Calculated properties

r2SCAN predicts that Ti3FePd12 (P-6m2, no. 187) has a D(E) averaged from about 0.4 eV below to about 0.4 eV above E_F of 0.425 states/eV per atom, a spin polarization P close to the Fermi level of -15.07 % and a maximum site-projected spin moment of 3.700 μB.
PET-MAD-S 1.6 (machine-learned potential) gives the point defect V_Rh× (site 3 of 3) in La2IrRh3Ga4 (P-4m2, no. 115) (30-atom supercell, elemental reference states) a defect formation energy of 1.64 eV.
HISS+SOC predicts that the (11-20) surface plane of BaPtZnIn (R3m, no. 160) (t_film = 4.5 Å) has an E_vac − E_F of 2.85 eV.
MS-B86bl predicts that In2Al2Ga2Te5Se (Cm, no. 8) (remark: doubtful: it includes the strain energy of another functional's geometry) has a mixing enthalpy with respect to Cm In2Ga4Te5Se and Cm In2Al4Te5Se of 3.343 meV/atom.